[r²SCAN] SnIn2O5 [Pnma]: highest phonon frequency = 953 cm-1, mean phonon frequency = 334 cm-1, Debye temperature of the mean phonon frequency = 640 K, widest phonon gap = 158 cm-1, zero point energy = 62.1 meV/atom, isochoric specific heat at 298 K = 0.366 J/(g K)
[r²SCAN] Ca4SiN4 [P2_1/c]: highest phonon frequency = 808 cm-1, highest longitudinal phonon frequency at gamma = 808 cm-1, mean phonon frequency = 359 cm-1, Debye temperature of the mean phonon frequency = 688 K, widest phonon gap = 34 cm-1, zero point energy = 66.7 meV/atom